Calculated properties

| crystal | system | functional | remark | energy of the transition state relative to the neutral passivated site alone and a hole at the valence edge of In0.5Ga0.5As [eV] |
|---|---|---|---|---|
| As dangling bond (backed by one Al, one Ga and one In) near the interface of Al2O3 on As-terminated In0.5Ga0.5As(001) | 1.0 Å into the In0.5Ga0.5As from interface 2, the lower As-terminated (001) face of In0.5Ga0.5As against Al2O3, total charge +1, reaction: As-H → bare As + H in a nearby bond | DFT-HSE06 | one path at one site in one model; the bonds that change differ from those named; an end point may not be fully relaxed; more than one step, with one saddle converged; not checked against measurements | 1.44 |